DFT results

We ran r2SCAN+rVV10 on AlGeS [R-3m] and found that its vertical distance between the top and bottom atoms of a layer is 7.70 angstrom, its strain ε of the layer when freed from the bulk is -0.2 %, its bulk interlayer spacing is 10.88 angstrom and its min. interlayer contact length is 3.86 angstrom.